First-principles data

- Pd3Cu3Al2 (Pmmm): r²SCAN avg. Bader vol. (Pd) 18.3 Å^3, avg. Bader vol. (Cu) 12.5 Å^3, avg. Bader vol. (Al) 7.0 Å^3
- NO$_3$Br (P2$_1$2$_1$2$_1$): r²SCAN+rVV10 avg. Bader vol. (N) 5.7 Å^3, avg. Bader vol. (Br) 29.5 Å^3, avg. Bader vol. (O) 13.7 Å^3